{"compound": "Sr3Si2As4", "space_group": "C2/c", "system": "carriers: electrons", "method": "PBEsol, with the gap widened to HSE06's", "electronic permittivity with the gap widened to HSE06's": 8.7, "static permittivity with the gap widened to HSE06's": 15.7}